Calculated properties

Task: estimate the DFT (PBEsol) result for CsCl-type MgSc (-2% strain applied along the [110] axis).
Answer: volume 22.5 Å³ per atom

Task: estimate the MACE-MPA-0 (machine-learned potential) result for TiVO4 [Pmn21].
Answer: volume 10.6 Å³ per atom